DFT results

1. 180° domain wall on (110) in ferroelectric orthorhombic Pca2_1 HfO2 with Si substituted for Hf at the wall, with the tetragonal pattern reversed and the polar layers in register, charge 0, defect at (0, 0, 0) of the non-polar parent's cell, one defect per 73 Å² of wall, wall moving with oxygen crossing the cation plane: r2SCAN on r2SCAN+rVV10 geometries (remark: not checked against measurements; depends on the cell's width) E_a for domain-wall motion past the defect (overall, easy direction) 0.843 eV, largest overall uphill energy for the domain wall to get past the defect, harder of the two directions 1.111 eV, intrinsic domain-wall motion barrier (no defect) for the same wall area 0.283 eV
2. Mg–Hf pair replacing two host Al atoms at the 180° domain wall lying in the (11-20) plane of wurtzite (P6_3mc) AlN, the armchair inversion boundary, charge 0, defect at (0.333, 0.667, 0) and (-0.333, 0.333, -0.5) of the non-polar parent's cell, one defect per 107 Å² of wall, wall moving held flat: PBEsol on r2SCAN+rVV10 geometries (remark: not checked against measurements) E_a for domain-wall motion past the defect (overall, easy direction) 1.921 eV, largest overall uphill energy for the domain wall to get past the defect, harder of the two directions 1.979 eV, intrinsic domain-wall motion barrier (no defect) for the same wall area 1.873 eV
3. Sc in place of Al paired with O in place of N at the 180° domain wall on (21-30) in wurtzite AlN, an IDB* with a kink every 2½ cells, whose step moves those kinks, charge +1, defect at (0.333, 0.667, 0) and (-0.333, 0.333, 0) of the non-polar parent's cell, one defect per 82 Å² of wall: r2SCAN on r2SCAN+rVV10 geometries (remark: not checked against measurements; uncorrected for its images' field, which can attract the wall) E_a for domain-wall motion past the defect (overall, easy direction) 1.263 eV, largest overall uphill energy for the domain wall to get past the defect, harder of the two directions 1.264 eV
4. paired Al_Hf and V_O at the 180° DW on (100) in o-Hf0.5Zr0.5O2 (Pca2_1), with the tetragonal pattern reversed and the polar layers in register, cations ordered in planes that alternate along c, charge +1, defect at (0, 0, 0) and (-0.25, -0.25, 0.25) of the non-polar parent's cell, 3-fold O site, one defect per 51 Å² of wall, wall moving with oxygen crossing the cation plane: LDA on r2SCAN+rVV10 geometries (remark: not checked against measurements; the wall slides freely from some places; a well on the path isn't counted; uncorrected for its images' field, which can attract the wall) E_a for domain-wall motion past the defect (overall, easy direction) 0.991 eV, largest overall uphill energy for the domain wall to get past the defect, harder of the two directions 1.048 eV
5. paired Y_Hf and V_O at the 180° DW on (110) in o-Hf0.5Zr0.5O2 (Pca2_1), with the tetragonal pattern reversed and the polar layers in register, cations ordered in planes that alternate along c, charge +1, defect at (0, 0, 0) and (0.25, -0.25, -0.25) of the non-polar parent's cell, 3-fold O site, one defect per 74 Å² of wall, wall moving with oxygen crossing the cation plane: PBEsol on r2SCAN+rVV10 geometries (remark: not checked against measurements; the defect changes its form as the wall passes; a layer can be half reversed, so the wall's places are only nominal; the wall slides freely from some places; depends on the cell's width; uncorrected for its images' field, which can attract the wall) E_a for domain-wall motion past the defect (overall, easy direction) 1.029 eV, largest overall uphill energy for the domain wall to get past the defect, harder of the two directions 1.258 eV
6. polar orthorhombic Pca2₁ Hf0.5Zr0.5O2 with an O vacancy at the 180° domain wall on (010), with the tetragonal pattern kept and the polar layers in register, cations ordered in planes that alternate along c, charge +2, defect at (0.25, 0.75, 0.25) of the non-polar parent's cell, 3-fold O site, one defect per 53 Å² of wall, wall moving with oxygen staying in its cation tetrahedron: LDA on r2SCAN+rVV10 geometries (remark: not checked against measurements; the wall slides freely from some places; uncorrected for its images' field, which can attract the wall) E_a for domain-wall motion past the defect (overall, easy direction) 0.698 eV, largest overall uphill energy for the domain wall to get past the defect, harder of the two directions 0.701 eV
7. polar orthorhombic Pca2₁ ZrO2 with an O vacancy at the 180° domain wall on (100), with the tetragonal pattern kept and the polar layers in register, charge +2, defect at (0.25, 0.75, 0.25) of the non-polar parent's cell, 3-fold O site, one defect per 51 Å² of wall, wall moving with oxygen staying in its cation tetrahedron: r2SCAN on r2SCAN+rVV10 geometries (remark: not checked against measurements; the defect changes its form as the wall passes; a layer can be half reversed, so the wall's places are only nominal; the wall slides freely from some places; the fixed cell favours places midway through a step; depends on the cell's width; uncorrected for its images' field, which can attract the wall) E_a for domain-wall motion past the defect (overall, easy direction) 0.692 eV, largest overall uphill energy for the domain wall to get past the defect, harder of the two directions 0.702 eV
8. Y in place of Hf paired with a vacancy of O at the 180° domain wall on (010) in polar orthorhombic (Pca21) HfO2, with the tetragonal pattern reversed and the polar layers in register, which is locally Pbca, charge +1, defect at (0, 0, 0) and (-0.25, -0.25, -0.25) of the non-polar parent's cell, 3-fold O site, one defect per 53 Å² of wall, wall moving with oxygen crossing the cation plane: r2SCAN on r2SCAN+rVV10 geometries (remark: not checked against measurements; a well on the path isn't counted; uncorrected for its images' field, which can attract the wall) E_a for domain-wall motion past the defect (overall, easy direction) 0.970 eV, largest overall uphill energy for the domain wall to get past the defect, harder of the two directions 1.607 eV
9. 180° domain wall on (100) in ferroelectric orthorhombic Pca2_1 Hf0.5Zr0.5O2 with La substituted for Hf at the wall, with the tetragonal pattern kept and the polar layers in register, cations ordered in planes that alternate along c, charge -1, defect at (0, 0, 0) of the non-polar parent's cell, one defect per 51 Å² of wall, wall moving with oxygen staying in its cation tetrahedron: PBEsol on r2SCAN+rVV10 geometries (remark: not checked against measurements; the fixed cell favours places midway through a step; depends on the cell's width; uncorrected for its images' field, which can attract the wall) E_a for domain-wall motion past the defect (overall, easy direction) 0.392 eV, largest overall uphill energy for the domain wall to get past the defect, harder of the two directions 0.393 eV
10. paired Sc_Ga substituents at the 180° DW on (10-10) in wz-GaN, the zigzag inversion boundary IDB*, charge 0, defect at (0.333, 0.667, 0) and (-0.333, 0.333, -0.5) of the non-polar parent's cell, one defect per 99 Å² of wall, wall moving held flat: LDA on r2SCAN+rVV10 geometries (remark: not checked against measurements) E_a for domain-wall motion past the defect (overall, easy direction) 3.716 eV, largest overall uphill energy for the domain wall to get past the defect, harder of the two directions 3.743 eV, intrinsic domain-wall motion barrier (no defect) for the same wall area 3.459 eV
11. paired Si_Hf and V_O at the 180° DW on (010) in o-Hf0.5Zr0.5O2 (Pca2_1), with the tetragonal pattern kept and the polar layers in register, cations ordered in planes that alternate along c, charge 0, defect at (0, 0, 0) and (0.25, -0.25, 0.25) of the non-polar parent's cell, 3-fold O site, one defect per 53 Å² of wall, wall moving with oxygen staying in its cation tetrahedron: r2SCAN on r2SCAN+rVV10 geometries (remark: not checked against measurements; the defect partly reverses its neighbours; the wall slides freely from some places; only estimated from the clean wall's barrier) E_a for domain-wall motion past the defect (overall, easy direction) 1.174 eV, largest overall uphill energy for the domain wall to get past the defect, harder of the two directions 1.294 eV
12. polar orthorhombic Pca2₁ HfO2 with an O vacancy at the 180° domain wall on (100), with the tetragonal pattern reversed and the polar layers in register, charge +1, defect at (0.25, 0.75, 0.25) of the non-polar parent's cell, 3-fold O site, one defect per 51 Å² of wall, wall moving with oxygen crossing the cation plane: r2SCAN+rVV10 (remark: not checked against measurements; the wall slides freely from some places; uncorrected for its images' field, which can attract the wall) E_a for domain-wall motion past the defect (overall, easy direction) 0.685 eV, largest overall uphill energy for the domain wall to get past the defect, harder of the two directions 0.700 eV
13. 180° domain wall on (100) in ferroelectric orthorhombic Pca2_1 ZrO2 with La substituted for Zr at the wall, with the tetragonal pattern kept and the polar layers in register, charge -1, defect at (0, 0, 0) of the non-polar parent's cell, one defect per 51 Å² of wall, wall moving with oxygen staying in its cation tetrahedron: r2SCAN on r2SCAN+rVV10 geometries (remark: not checked against measurements; the wall slides freely from some places; the fixed cell favours places midway through a step; depends on the cell's width; uncorrected for its images' field, which can attract the wall) E_a for domain-wall motion past the defect (overall, easy direction) 0.340 eV, largest overall uphill energy for the domain wall to get past the defect, harder of the two directions 0.347 eV
14. 180° domain wall on (010) in ferroelectric orthorhombic Pca2_1 HfO2 with N substituted for O at the wall, with the tetragonal pattern kept and the polar layers in register, charge -1, defect at (0.25, 0.75, 0.25) of the non-polar parent's cell, 3-fold O site, one defect per 53 Å² of wall, wall moving with oxygen staying in its cation tetrahedron: HSE06 on r2SCAN+rVV10 geometries (remark: not checked against measurements; uncorrected for its images' field, which can attract the wall) E_a for domain-wall motion past the defect (overall, easy direction) 0.425 eV, largest overall uphill energy for the domain wall to get past the defect, harder of the two directions 0.427 eV
15. Y in place of Zr paired with a vacancy of O at the 180° domain wall on (010) in polar orthorhombic (Pca21) ZrO2, with the tetragonal pattern kept and the polar layers in register, charge +1, defect at (0, 0, 0) and (-0.25, -0.25, -0.25) of the non-polar parent's cell, 3-fold O site, one defect per 54 Å² of wall, wall moving with oxygen staying in its cation tetrahedron: r2SCAN on r2SCAN+rVV10 geometries (remark: not checked against measurements; the defect's form is only metastable; the wall slides freely from some places; only estimated from the clean wall's barrier; uncorrected for its images' field, which can attract the wall) E_a for domain-wall motion past the defect (overall, easy direction) 1.168 eV, largest overall uphill energy for the domain wall to get past the defect, harder of the two directions 1.196 eV